Computed values

* Rb2As2SSe3 (space group P1), neutral S interstitial, 32-atom cell: r²SCAN theoretical max. energy gap near E_F 1.785 eV, theoretical E_LUMO − E_HOMO 1.785 eV
* delafossite PtCoO2, Ca(Pt) center, 7.69% Ca doping: r²SCAN density of states N(E) averaged over approximately E_F ± 0.4 eV 0.119 states/eV per atom
* Sc2CrH6 (space group Fm-3m), (111) surface, 3.7 Å film: HSE06 electron affinity (EA) 2.0 eV
* Rb2LiCrI6, (10-10) film, about 14 Å thick (on the ordered crystal's own axes), with Cl for the outermost I: HSE06 IP 5.8 eV